Simulation summary

Calculations on Ba2GaSnP (P-1, No. 2) with r²SCAN yield an a of 4.600 Å, a unit cell dimension b of 7.908 Å and a unit cell dimension c of 10.12 Å.